First-principles data

An O atom (bonded to 2 In and 1 Ga; to 2 In and 2 Ga without the defect; 3.92 Å from the defect) at interstitial H (charge -1; as a hydroxyl; nearest metals Ga at 2.4 Å, Ga at 2.5 Å, In at 2.6 Å, Ga at 2.7 Å and In at 2.9 Å) in a-In–Ga–Zn–O with cation ratio In:Ga:Zn = 2:3:1 was studied in HSE06 on r2SCAN geometries (remark: such values missed their lab check; a learned potential made the glass; it may ionize in a larger cell; metals trap two of the electrons, and in HSE06 such forms are almost never as stable as charge +1), where its C_Q(¹⁷O) equals 3.74 MHz.
Within harmonic transition-state theory on r2SCAN+rVV10//rev-vdW-DF2, Al(Me-amd)(CH3)2* → Al(Me-amd)(CH3)* + CH3* on the Al/Sc-terminated Al3Sc(111) surface (Me-amd: N,N'-dimethylacetamidinate) (remark: the same calculation in rev-vdW-DF2 missed its lab check on barriers) is found to have a log10 of the reaction probability per incident gas molecule at 300 °C of -0.3.
the Ag adatom on single-layer 1T-ZrS2 was studied in DFT-PBEsol (remark: the same calculation in r2SCAN+rVV10 missed its lab check on barriers), where its surface migration energy by the hopping mechanism, easiest direction equals 0.271 eV.
the gas-phase ion-pair formation e⁻ + MgCp(iPr) → Mg(iPr)⁺ + Cp⁻ + e⁻ was studied in ωB97M-V//ωB97X-D3(BJ) (remark: not checked against measurements), where its thermochemical threshold at 0 K equals 8.08 eV.
Within DFT-r2SCAN, a Zn atom (bonded to 4 O; 2.69 Å from the defect) at an O vacancy holding one H (charge +1; as H on metal; the missing O was bonded to 5 Zn; nearest metals Zn at 1.9 Å, Zn at 2.3 Å, Zn at 2.3 Å, Zn at 2.4 Å and Zn at 2.7 Å) in a-Ga-Zn-O (cation ratio Ga:Zn = 1:5) (remark: not checked against measurements; a learned potential made the glass; without the cell's charged background, about 0.2 eV higher per unit of positive charge; with the core hole its sign may differ) is found to have an initial-state ΔBE(Zn 1s) vs. the Zn mean in the defect-free film of 0.72 eV and a Zn 1s BE shift (initial state only, same atom, defective minus pristine) of 0.31 eV.
An O atom (bonded to 1 C at 1.45 Å and 1 Si at 1.64 Å with an angle of 124°; 3.1 Å from the defect's centre; 1.1 Å into the amorphous SiO2 from the interface) at interstitial H (charge 0; spin moment 1 μB; 0.1 Å into the 4H-SiC from the interface) in a stack of SiO2/4H-SiC(1-100) interface was studied in HSE06 ΔSCF (remark: atoms' shifts narrowly missed their lab check; one small model of the interface; the mean of any spin-split line), where its O 1s binding energy shift relative to the average inside the defect-free amorphous SiO2 equals -0.48 eV.
H interstitial in an amorphous In-Ge mixed oxide (In:Ge = 5:1 by moles of metal) (-1 charge state, Ge–OH–In hydroxyl, d(Ge–O) = 1.80 Å, d(In–O) = 2.33 Å, d(H···O) = 2.28 Å to the next O) was studied in DFT-r2SCAN (remark: a learned potential made the glass; this method's wavenumbers just missed their lab check), where its calculated harmonic O-H stretch frequency equals 3651 cm-1, its O–H distance equals 0.972 Å and its Bader net charge on hydrogen equals 0.64 e.
The recoil ejection of HfCl4 from the surface of amorphous HfO2 (6.7 OH per nm²) after substitution of Cl for OH at 6.7 per nm² (11.8 eV outward normal kick, whole HfCl4 moiety with shared ligands, anchored by 2 Hf-O and 4 Cl-Hf bonds, Hf 2.37 Å below the highest atom, 1.19 nm² cell, 0 K, 1 trajectory) was studied in r2SCAN molecular dynamics (remark: a learned potential made the glass), where its HfCl4 displacement along the outward normal at t = 305.03 fs equals 3.51 Å.
B-doped InP (F-43m, 6.1×10²⁰ cm⁻³, 3.12% of In sites substituted) (ordered doping with neutral centers, lattice parameters constrained to undoped r2SCAN+rVV10 values, excluding spin-orbit coupling) was studied in HSE06 on r2SCAN geometries (remark: not checked against measurements), where its number of free carriers per dopant atom in the host bands equals 0.00, its calculated host Eg without dopants equals 1.393 eV and its calculated gap between occupied and unoccupied bands of the doped supercell at the sampled k-points equals 1.242 eV.
Within r2SCAN+rVV10, a free-standing (101) slab of tetragonal (P42/nmc) Hf0.5Zr0.5O2 with 6 cation layers (indexed on a 3.6 × 3.6 × 5.2 Å cell, Hf and Zr in alternate planes, with 2 H2O taken up on each face, doped with 1 Ge for Hf per 45 Å² cell, dopants in the second cation layer at the face with the higher vacuum level before doping) (remark: not checked against measurements; sensitive to the arrangement of H) is found to have an average change in bond vectors upon doping, cation layer 1 counted from the side whose vacuum level is higher before doping of 0.16 Å, an average change in bond vectors upon doping, cation layer 2 counted from the side whose vacuum level is higher before doping of 0.23 Å, an average change in bond vectors upon doping, cation layer 3 counted from the side whose vacuum level is higher before doping of 0.13 Å, an average change in bond vectors upon doping, cation layer 4 counted from the side whose vacuum level is higher before doping of 0.05 Å, an average change in bond vectors upon doping, cation layer 5 counted from the side whose vacuum level is higher before doping of 0.01 Å and an average change in bond vectors upon doping, cation layer 6 counted from the side whose vacuum level is higher before doping of 0.01 Å.
The reaction La* + 3 Cl* + 2 C2H6(g) → La vacancy + LaCl(C2H5)2(g) + 2 HCl(g) at a top La atom (originally bonded to 8 Cl) on LaCl3(10-10) (1.96 nm² cell) was studied in r2SCAN+rVV10 (remark: this method missed its lab check on which materials etch), where its energy change of the overall reaction per etched atom equals 10.28 eV.
Within transition-state theory on rev-vdW-DF2//r2SCAN+rVV10, the reaction Ti(NMe2)3* → Ti(NMe2)2* + NMe2* (further dissociation; following Ti(NMe2)4 → Ti(NMe2)3* + NMe2*; the grafted Ti is bonded to three Co of the surface) on clean Co(0001) (A = 0.84 nm² per surface cell) (remark: not checked against measurements) is found to have a log₁₀ of the first-order rate constant for barrier crossing at 100 °C, in s⁻¹ of -4.3, a log₁₀ of the first-order rate constant for barrier crossing at 200 °C, in s⁻¹ of -0.8, a log₁₀ of the first-order rate constant for barrier crossing at 300 °C, in s⁻¹ of 1.5 and a log₁₀ of the first-order rate constant for barrier crossing at 400 °C, in s⁻¹ of 3.1.